DFT results

Task: estimate the r2SCAN with HSE06 band edges result for boron on the germanium site (BGe) in orthorhombic GeMgSr in #62.
Answer: transition level above valence band (0/-1) 0.01 eV and transition level below conduction band (0/-1) 0.38 eV

Q: What does DD-RSH-CAM give for a missing oxygen atom (VO) in double perovskite InNbO6Sr2 in #14 (Wyckoff 4e, x = 0.26, y = 0.73, z = 0.46)?
A: The transition level above valence band (+2/+1) is 4.04 eV, the transition level below conduction band (+2/+1) is 2.50 eV, the transition level above valence band (+1/0) is 4.08 eV, the transition level below conduction band (+1/0) is 2.46 eV, the transition level above valence band (0/-1) is 5.06 eV and the transition level below conduction band (0/-1) is 1.47 eV.

Task: estimate the DD-RSH-CAM result for Sc on Ca's site in CaSc2S4 in Pnma.
Answer: transition level above valence band (+1/0) 2.37 eV and transition level below conduction band (+1/0) 0.30 eV

Q: What does hybrid DFT (HSE06) give for the silicon–hydrogen complex (Si_Zr–H_i) in monoclinic O2Zr in #14?
A: The transition level above valence band (+1/-1) is 3.51 eV and the transition level below conduction band (+1/-1) is 1.70 eV.

Q: What does hybrid DFT (HSE06) give for silicon on the nitrogen site (SiN) in rhombohedral CN2OSr2 in #166?
A: The transition level above valence band (0/-1) is 2.37 eV and the transition level below conduction band (0/-1) is 2.54 eV.

Q: What does hybrid DFT (HSE06) give for Cr on In's site in AuInS in P21/c?
A: The transition level above valence band (0/-1) is 0.65 eV and the transition level below conduction band (0/-1) is 0.73 eV.

Q: What does r2SCAN+rVV10 with HSE06 band edges give for fluorine on the oxygen site (FO) in monoclinic In2MoO10Te2 in #14 (Wyckoff 4e, x = 0.08, y = 0.05, z = 0.33)?
A: The transition level above valence band (+1/0) is 3.10 eV and the transition level below conduction band (+1/0) is 0.82 eV.

Task: estimate the r2SCAN with HSE06 band edges result for interstitial Ca in CaSi2O5 in P-1 (remark: further charges may be stable).
Answer: transition level above valence band (+2/+1) 4.81 eV, transition level below conduction band (+2/+1) 2.13 eV, transition level above valence band (+1/0) 5.14 eV and transition level below conduction band (+1/0) 1.79 eV